Simulation summary

AlMe2Cl adsorbed on α-cristobalite SiO2(101) with 4.9 Si-CH3 per nm², adsorbed as the whole molecule, 0.61 per square nanometre
functional: r²SCAN+rVV10
remark: not checked against measurements; counts from the monomer, though the vapour can be largely dimers
ΔE_ads (negative means binding): -0.45 eV

amorphous In-Ga-Zn-O (In:Ga:Zn = 4:2:3), O atom (bonded to 2 In and 2 Ga at 1.92 to 2.33 Å), pristine structure from quench run 4
functional: HSE06 on r²SCAN geometries
remark: such values missed their lab check; a learned potential made the glass
nuclear quadrupole coupling constant C_Q of ¹⁷O: 2.05 MHz

gadolinium-doped wurtzite Al0.75Sc0.25N (8.33% of cation sites), 0 GPa, Al32Sc12Gd4N48 quasirandom supercell, single configuration
functional: r²SCAN+rVV10
c-axis longitudinal speed of sound under open-circuit conditions: 8.31 km/s

bare TiN(100) surface, acetone adsorbed, surface cell area 1.16 nm², p = 10 Pa
functional: transition-state theory on optB88-vdW//r²SCAN+rVV10
remark: not checked against measurements
log₁₀ of the equilibrium fractional surface coverage of the undissociated molecule at 250 °C, reactions excluded: -3.8

zinc-blende carborundum, point defect Ge_Si, charge-neutral
functional: PBEsol (partly with r²SCAN force constants) + T-matrix and Boltzmann transport
remark: the same calculation in r2SCAN missed its lab check; may not be converged in the phonon mesh
lattice thermal conductivity κL (300 K, 1e17 defects/cm³): 482 W/m-K
κL at 300 K with 1 × 10¹⁸ defects/cm³: 471 W/m-K
300 K lattice thermal conductivity at a defect density of 1E19 cm-3: 403 W/m-K
κ_latt(300 K) at a defect concentration of 1×10²⁰ cm⁻³: 243 W/m-K
phonon heat conductivity for 1 × 10²¹ defects per cubic centimeter at 300 K: 107 W/m-K

O vacancy with two H inside, in amorphous GaZnO (cation ratio Ga:Zn = 5:1), mean across sites
functional: DD-PBE0
remark: a learned potential made the glass; not checked against measurements
minimum single-hop migration barrier of H among metal sites, q = 0: 0.91 eV
minimum activation barrier for one-step conversion of two M–H bonds to one M–H bond and one O–H bond at charge 0: 1.54 eV
smallest single-jump barrier from two H on metal atoms to molecular H2 in the 0 charge state: 1.55 eV

clean (110) surface of molybdenum, MoO2Cl2 adsorbed on a full inhibitor layer of HCOOH (bound by HCOOH → CHO2* + ½ H2; 7.2 per nm²), less one molecule per cell,, surface cell area 1.54 nm², p = 10 Pa
functional: transition-state theory on optB88-vdW//r²SCAN+rVV10
remark: not checked against measurements; with estimated vibrations
log₁₀ of the equilibrium fractional surface coverage of the undissociated molecule at 400 °C, reactions excluded: -0.6

Si(NH2)2F-NHSiH3 + HF reaction in water (Si–N bond breaking, silicon nitride cluster model), 1 M etchant, 2 more waters treated explicitly, associative channel
functional: DLPNO-CCSD(T)/CBS//B3LYP-D4 plus ωB97M-V/SMD solvation
remark: this method missed its lab check; probably overstates the barrier, as another protonated group would leave first; ωB97M-V's Si-N barriers are far below those from measured etch rates
ΔG‡(25 °C, largest rise from reactants or any earlier minimum): 67.0 kJ/mol
log₁₀(k_TST/s⁻¹) per bond (25 °C, [etchant] = 1 M): 1.1